Calculated properties

r²SCAN predicts that Pb3CdSnTe5 in R3m has a heat of formation of -0.44 eV atom⁻¹.
GGA-PBEsol gives Ga4AsSb3 in Pmm2 a heat of formation of -0.15 eV atom⁻¹.
SOGGA11 gives BaHfP2O8 in P-3m1 a heat of formation of -2.72 eV atom⁻¹.
HSE gives MgSF in C2/m a heat of formation of -2.20 eV atom⁻¹.
GGA-PBEsol gives TiPt3 in I4/mmm a heat of formation of -0.84 eV atom⁻¹.
GGA-PBEsol predicts that CsRb2I3 in P-3m1 has a heat of formation of -1.66 eV atom⁻¹.
RPA@r²SCAN gives As2GaN3 in P3m1 a heat of formation of 0.41 eV atom⁻¹.
GGA-PBEsol gives Be2SnGeP2As2 in C2 a heat of formation of -0.19 eV atom⁻¹.